{"formula": "intermetallic Ti2TaVMo2", "sg": "No. 51", "case": "2/2 SL", "xc": "PBEsol", "formation enthalpy [eV atom⁻¹]": 0.09}
{"formula": "CuAu-ordered GaAs0.5Sb0.5", "xc": "PET-OMat-S+D3(BJ) (machine-learned potential)", "formation enthalpy [eV atom⁻¹]": -0.16}
{"formula": "LiInAu2B4C4", "sg": "P-3m1", "case": "1 + 1 superlattice", "xc": "LDA", "remark": "doubtful: it includes the strain energy of another functional's geometry", "formation enthalpy [eV atom⁻¹]": 0.32}
{"formula": "MgSO", "sg": "No. 160", "xc": "PBEsol", "formation enthalpy [eV atom⁻¹]": -1.30}
{"formula": "K2PtSeS", "sg": "No. 59", "case": "2/2 SL", "xc": "PBE", "formation enthalpy [eV atom⁻¹]": -0.93}
{"formula": "SnGe3TeSe2S", "sg": "Pm", "case": "1 + 1 superlattice", "xc": "LDA", "remark": "doubtful: it includes the strain energy of another functional's geometry", "formation enthalpy [eV atom⁻¹]": -0.22}
{"formula": "silver yttrium indium telluride (Ag2YInTe4)", "sg": "No. 82", "case": "1/1 SL", "xc": "LDA", "formation enthalpy [eV atom⁻¹]": -0.42}
{"formula": "SnSiO4", "sg": "P-421m", "xc": "BLYP+D3(BJ)", "remark": "doubtful: it includes the strain energy of another functional's geometry", "formation enthalpy [eV atom⁻¹]": -2.16}
{"formula": "ordered In0.5Ga0.5Sb", "sg": "No. 156", "case": "2/2 SL", "xc": "PET-OMat-S (machine-learned potential)", "formation enthalpy [eV atom⁻¹]": -0.10}
{"formula": "Mo2TeSSe2", "sg": "R3m", "case": "1 + 1 superlattice", "xc": "PBE+D3(BJ)", "formation enthalpy [eV atom⁻¹]": -0.62}
{"formula": "tin platinum sulfide (SnPtS4)", "sg": "No. 12", "xc": "r2SCAN", "remark": "doubtful: it includes the strain energy of another functional's geometry", "formation enthalpy [eV atom⁻¹]": -0.50}
{"formula": "AgYF4", "sg": "R-3m", "xc": "LDA", "formation enthalpy [eV atom⁻¹]": -3.35}
{"formula": "yttrium tantalum germanide (YTaGe2)", "sg": "No. 26", "xc": "r2SCAN", "formation enthalpy [eV atom⁻¹]": -0.43}
{"formula": "HfZrTa2Se8", "sg": "P2/m", "xc": "rev-vdW-DF2", "formation enthalpy [eV atom⁻¹]": -1.05}
{"formula": "zirconium platinum silicide (ZrPtSi2)", "sg": "No. 31", "xc": "PET-OMAD-S (machine-learned potential)", "formation enthalpy [eV atom⁻¹]": -0.81}
{"formula": "C15 SrPt2", "xc": "r2SCAN", "formation enthalpy [eV atom⁻¹]": -0.95}